DFT-r2SCAN run on AsNi4P3Y2 [P-4m2] finished: colour CIELAB (L*) = 75, colour CIELAB (a*) = -2, colour CIELAB (b*) = 0.00, colour CIELAB (C*) = 2
DFT-r2SCAN run on Pd6Pt5Zr [Immm] finished: colour CIELAB (L*) = 85, colour CIELAB (a*) = 0.00, colour CIELAB (b*) = 5, colour CIELAB (C*) = 5
DFT-r2SCAN run on Nb4CAs2 [Pbam] finished: colour CIELAB (L*) = 78, colour CIELAB (a*) = -1, colour CIELAB (b*) = 4, colour CIELAB (C*) = 4
r2SCAN+rVV10 run on CuTe2Zn [R3m] finished: colour CIELAB (L*) = 33, colour CIELAB (a*) = 2, colour CIELAB (b*) = -27, colour CIELAB (C*) = 27
DFT-r2SCAN run on AlHf2Ru4Sc [R-3m] finished: colour CIELAB (L*) = 72, colour CIELAB (a*) = -4, colour CIELAB (b*) = -2, colour CIELAB (C*) = 4
DFT-r2SCAN run on CuAu-type IrNb finished: colour CIELAB (L*) = 80, colour CIELAB (a*) = -2, colour CIELAB (b*) = -4, colour CIELAB (C*) = 5
DFT-r2SCAN run on AuNiRhZr [Pmmm] finished: colour CIELAB (L*) = 83, colour CIELAB (a*) = 0.00, colour CIELAB (b*) = -1, colour CIELAB (C*) = 1
DFT-r2SCAN run on Ti2RuRh [Fm-3m] finished: colour CIELAB (L*) = 76, colour CIELAB (a*) = 2, colour CIELAB (b*) = -4, colour CIELAB (C*) = 4